Simulation summary

Calculations on CuS₂Sc (P3m1, trigonal) with PBE yield a ΔH_f of -1.3 eV atom⁻¹.
Calculations on a two-dimensional structure of GaInS₂ (R3m, rhombohedral) (1L nanosheet) with rev-vdW-DF2 yield a calculated smallest direct gap of 2.005 eV.
Calculations on the (11-20) facet of NaPSn (P6₃mc, hexagonal) (t_film = 5.8 Å) with PBE (remark: doubtful: it includes the strain energy of another functional's geometry) yield a surface formation energy of 0.5 J/m2.
With PET-OMat-S (machine-learned potential), we obtain for Ta_Nb in Co₆NbTi (P4/mmm, tetragonal) (on 1 of 4 sublattice sites) a ΔE_sub of -0.4 eV.
Calculations on a two-dimensional structure of Pb₄SeTe₃ with PBE0@PBE (remark: doubtful) yield an electron affinity (EA) of 3.0 eV.
With LDA, we obtain for the (001) surface of MnGe (P213) (9.5 Å film) a N(E) within ~0.2 eV of E_F of 0.823 states/eV per atom, a spin polarization near the Fermi level of 3.40 % and a highest spin moment of any atom of 2.814 μB.
Calculations on the (11-20) facet of C₂WZr (P-6m2, hexagonal) (t_film = 4.6 Å) with PBEsol yield a N(E) within ~0.2 eV of E_F of 0.803 states/eV per atom.
Calculations on P_Te (site 4 of 4) in MoTe₄W (P2₁/m, monoclinic) (12.5% P doping) with optB88-vdW yield a N(E) within ~0.4 eV of E_F of 0.389 states/eV per atom.
Calculations on In_Ge in GePd₂Si (Pmn2₁, orthorhombic) (25% In doping) with rev-vdW-DF2 yield a N(E) within ~0.4 eV of E_F of 0.276 states/eV per atom.
Calculations on a neutral Zn vacancy (site 1 of 3) in Mg2CdZn3Se6 (P3m1) (36-atom cell) with PBEsol (remark: doubtful: the moment doesn't fit the electron count, so bands are partly filled on this k-mesh) yield a net μ_spin per cell of 0.849 μB and a highest spin moment of any atom of 0.099 μB.
With PET-OMAD-S (machine-learned potential), we obtain for AlAsInSb (Pmm2, orthorhombic) a volume of 28 Å³ per atom.
With PBEsol, we obtain for the (100) surface of BSbO4 (I-4) (12.0 Å film) a surface formation energy of 1.1 J/m2.
With PBE, we obtain for the (10-10) facet of hcp Ni (t_film = 4.3 Å) an average nearest-neighbor distance of 2.422 Å, an extent of the slab's atomic coordinates along the surface normal of 2.481 Å and a minimum atomic pair distance r_min of 2.422 Å.
Calculations on a neutral Ge vacancy in Mg2GeSiN4 (P21) (32-atom cell, from the pure elements) with PET-OMat-S (machine-learned potential) yield a ΔE_f of 8.6 eV.
Calculations on Va_Al (q = 0) in L21-AlNi₂Ti (32-site supercell, all Δμ = 0 relative to the elemental phases) with PBE yield a ΔE_f of 3.2 eV.
Calculations on SSeZn₂ (R3m, rhombohedral) with PBE+D3(BJ) yield a calculated energy gap of 1.6 eV.
Calculations on the (11-20) surface of SnSi4C3Ge2 (P3m1) (6.9 Å film) with PBEsol (remark: doubtful) yield a N(E) within ~0.2 eV of E_F of 0.159 states/eV per atom.
With LAK, we obtain for Va_Lu (q = 0) (7-fold site) in AlLuO₃ (Cm, monoclinic) (30-site supercell, all Δμ = 0 relative to the elemental phases) (remark: doubtful: it includes the strain energy of another functional's geometry) a ΔE_f of 12.7 eV.
With PBEsol, we obtain for Bi_Te in sphalerite-type CdTe (on 1 of 16 sublattice sites) a ΔE_sub of 1.8 eV.
Calculations on the (0001) facet of Ag (R-3m, rhombohedral) (t_film = 4.9 Å) with r2SCAN (remark: doubtful) yield a N(E) within ~0.2 eV of E_F of 0.289 states/eV per atom.
Calculations on a two-dimensional structure of ClRe₃S₄ (P-1, triclinic) (2-layer) with PBE+D3(BJ) yield an ionization potential of 6.7 eV.
With PBEsol, we obtain for a (001) surface slab of CHf (thickness: approx. 14 Å) an a-axis length of 3.259 Å, an average nearest-neighbor distance of 2.264 Å and a thickness between the outermost atoms of 11.58 Å.
With PET-MAD-S 1.6 (machine-learned potential), we obtain for Se₄TaW (C2/m, monoclinic) (remark: doubtful: it includes the strain energy of another functional's geometry) a ΔH_f of -0.8 eV atom⁻¹.
With PBE, we obtain for NiPdTe₄ (C2/m, monoclinic) a volume of 24 Å³ per atom.